compound; system; method; remark; final-state (FS) bond length of the new Ti–N bond [angstrom]
amorphous Si3N4 with 4.3 NH2 and 4.3 NH per nm²; reaction N-H* + Ti(NMe2)4 → N-Ti(NMe2)3* + HNMe2 (Ti(NMe2)4 = tetrakis(dimethylamido)titanium), 1.16 nm² cell; r2SCAN+rVV10; "its edge-sharing tetrahedra may be unusually reactive; one patch of a glass that a learned potential made; the slab has a lower form"; 1.93